According to LDA, EuTe (space group Fm-3m) has a net spin moment of 3.5 μB per atom.

At the PET-MAD-S 1.6 (machine-learned potential) level, a rhombohedral aluminium carbide(11-20) slab (space group R-3m, #166) (6.7 Å slab) shows a surface formation energy of 1.9 J m⁻².

At the LDA level, ordered Sn0.25Ge0.75S0.5Se0.5 (space group Pm, #6) shows a harmonic average of the effective mass of holes over crystal directions of 0.552 m_e.

At the HSE06@PBE level, B substituting for Si (site 2 of 2) in HfZrSi2O8 (space group I-4m2) (1 in 8) shows a computed largest energy gap near the Fermi level of 5.677 eV, a computed E_LUMO − E_HOMO of 0.924 eV, a net spin magnetic moment per cell of 1 Bohr magnetons and a highest spin moment of any atom of 0.126 Bohr magnetons.

At the PBE level, the (100) surface of LaAl4 (space group I4/mmm) (8.7 Å film) shows a surface formation energy of 0.9 J m⁻².

According to r²SCAN, a lithium iron(III) oxide(11-20) slab (space group R-3m, #166) (5.6 Å slab) has a D(E) averaged from about 0.2 eV below to about 0.2 eV above E_F of 0.561 states/eV per atom, a spin polarisation near the Fermi level of 16.50 % and a highest spin moment of any atom of 3.518 Bohr magnetons.

According to PBEsol, ordered Hf0.5Zr0.5N (space group P2/m, #10) has a D(E) averaged from about 0.4 eV below to about 0.4 eV above E_F of 0.300 states/eV per atom.

According to PBEsol, Sb substituting for Si in thortveitite (Sc2Si2O7) (space group C2/m) (1 in 6) (remark: doubtful: it includes the strain energy of another functional's geometry) has an energy of substitution of 6.8 eV.

According to PBE, a cobalt(001) slab (space group Fd-3m, #227) (7.6 Å slab) has a D(E) averaged from about 0.2 eV below to about 0.2 eV above E_F of 1.256 states/eV per atom, a spin polarisation near the Fermi level of -74.59 % and a highest spin moment of any atom of 1.907 Bohr magnetons.

According to rSCAN, the (110) surface plane of diamond (carbon) (H-terminated 5.1 Å slab) has an ionization energy of 3.6 eV.

At the LDA level, neutral interstitial H in Ga2Ag (space group P4/mmm, #123) (supercell size: 24 atoms, chemical potential limit: Ga-rich) (remark: doubtful: it includes the strain energy of another functional's geometry) shows a formation energy of 0.3 eV.

According to PBE+D3(BJ), a two-dimensional crystal of zirconium ditelluride (space group P-3m1, #164) (3L) has a D(E) averaged from about 0.2 eV below to about 0.2 eV above E_F of 0.330 states/eV per atom.

At the r²SCAN level, the (110) surface of TiZrN2 (space group P4/mmm) (11.0 Å film) shows a vacuum work function of 2.3 eV.

At the PBE level, a D023 zirconium trialuminide(100) slab (space group I4/mmm, #139) (4.0 Å slab) (remark: doubtful: it includes the strain energy of another functional's geometry) shows a surface formation energy of 1.7 J m⁻².

At the r²SCAN level, Ba4SnPbO8 (space group Cmmm) shows a formation enthalpy of -2.5 eV per atom.

At the PBE level, a GeBi2S2Te2(10-11) slab (space group R-3m, #166) (3.5 Å slab) shows a vacuum work function of 4.3 eV.